{"formula": "GeTi3O8", "sg": "Cmmm", "xc": "DFT (PBE)", "theoretical lowest direct band-gap energy E_dir [eV]": 1.469}
{"formula": "Pb2HfSnO6", "sg": "P4/mmm", "xc": "DFT-LDA", "calculated density [g/cm3]": 10.02, "mean nearest-neighbour distance [angstrom]": 2.190, "lattice parameter a [angstrom]": 4.072, "unit-cell edge length c [angstrom]": 8.071, "⟨d_NN⟩ (Sn site, 6-fold coordination) [angstrom]": 2.026}
{"formula": "GeO₈SiZr₂", "sg": "I-4, #82", "xc": "SevenNet-0 (machine-learned potential)", "heat of formation [eV/atom]": -2.79}
{"formula": "AuNiSn₈", "sg": "C222, #21", "xc": "r2SCAN meta-GGA", "heat of formation [eV/atom]": 0.01}